r2SCAN+D3(BJ) run on CaC2-type BaO2, point defect Lu(Ba), 1 in 8 (remark: doubtful: it includes the strain energy of another functional's geometry) finished: substitution energy = -0.97 eV
GGA-PBE run on HfZrTi2Ge4Si4 (space group C2) finished: density of states within about 0.4 eV of the Fermi level = 0.359 states/eV per atom, energy of mixing from HfTiGe2Si2 and ZrTiGe2Si2 in the C2 structure = -0.022 meV/atom
BLYP run on CdSe, film, in (10-10) orientation,, about 11 Å thick, with S for the outermost Se finished: electron affinity = 4.34 eV
r²SCAN run on C54 TiGe2(010) surface (space group Fddd), 8.5 Å film finished: work function = 4.50 eV
PBE+D3(BJ) run on tetragonal SnF4 (space group I4/mmm), 2D slab, 3 layers finished: electron affinity = 7.34 eV
GGA-PBEsol run on monoclinic ordered Ta0.6Nb0.4C (space group C2/m) finished: density of states within about 0.4 eV of the Fermi level = 0.337 states/eV per atom
GGA-PBEsol run on monoclinic RhNi2Al3(001) surface (space group C2/m), 12.4 Å film finished: work function = 4.87 eV
GGA-PBEsol run on orthorhombic Y2Ni2Ge(100) surface (space group Immm), 8.2 Å film finished: density of states within about 0.2 eV of the Fermi level = 0.723 states/eV per atom
GGA-PBE run on orthorhombic TiPdSi2(100) surface (space group Pmn2_1), 3.9 Å film finished: density of states within about 0.2 eV of the Fermi level = 0.820 states/eV per atom
DFT-LDA run on rhombohedral Y4Ti3SnO14 (space group R-3m) (remark: doubtful) finished: hole mass (harmonic mean over directions) = 1.103 m_e
MACE-MPA-0 (machine-learned potential) run on BeCoNiGe (space group F-43m), (110) surface, 3.9 Å film finished: surface energy = 1.41 J/m²
PBE+D3(BJ) run on VSn2S6 (space group C2/m), sheet, 1 layer finished: density of states within about 0.2 eV of the Fermi level = 0.361 states/eV per atom, spin polarisation near the Fermi level = 97.26 %, largest spin moment on one atom = 0.984 μB
GGA-PBEsol run on orthorhombic TiSiO4(010) surface (space group Cmmm), 9.5 Å film finished: ionization potential = 7.38 eV
PBE+rVV10L+U run on hexagonal TiO(10-10) surface (space group P-62m), 11.4 Å film finished: density of states within about 0.2 eV of the Fermi level = 0.357 states/eV per atom
GGA-PBE run on orthorhombic WTaSi4(100) surface (space group Cmmm), 4.6 Å film finished: surface energy = 2.10 J/m²
GGA-PBE run on monoclinic MgLa2TiO6(010) surface (space group P2_1/c), 5.7 Å film finished: ionization potential = 5.13 eV
CHGNet 0.3.0 (machine-learned potential) run on hcp Cd(10-10) surface (space group P6_3/mmc), 10.2 Å film finished: surface energy = 0.19 J/m² [lab value: Cd (phase not stated): mean surface energy = 0.67 J/m² (573 K)]
PBE+D3(BJ) run on monoclinic ordered WS0.5Se1.5 (space group P2_1/m), 2D slab, 2 layers finished: ionization potential = 5.23 eV
SevenNet-0 (machine-learned potential) run on SrTiO3 (space group P63/mmc), neutral O vacancy (6-fold site), 30-atom cell, from the pure elements finished: defect formation energy = 4.59 eV
r2SCAN+D3(BJ) run on rhombohedral NaTiO2 (space group R3m), point defect V(Ti)^0, 28-atom cell (remark: doubtful: the average over energy may be far from the value at the Fermi level itself, and can even change the other way) finished: density of states within about 0.4 eV of the Fermi level = 0.337 states/eV per atom
HSE06@PBE run on trigonal ordered GaP0.5As0.5(11-20) surface (space group P3m1), 5.9 Å film finished: electron affinity = 4.31 eV
r²SCAN run on wolframite-type ScTaO4 (space group P2/c) finished: volume = 11.6 Å³ per atom
r²SCAN run on AgPd2AuSn2 (space group P-3m1), (10-10) surface, 12.1 Å film finished: theoretical band gap = 0.00 eV
r2SCAN+rVV10 run on Sc8InGaAl2N12 (space group P-1) (remark: doubtful: it includes the strain energy of another functional's geometry) finished: energy of formation = -1.72 eV per atom